Crystal & Space group & Method & Remark & Lowest q = 0 optical phonon frequency ν_opt (minus sign if imaginary) [cm⁻¹] \\
\hline
Ca10SeSTe8 & C222 & PET-OMat-S (machine-learned potential) & doubtful: it relaxed to a cell whose proportions differ from the given one's by over 8% & -31.72 \\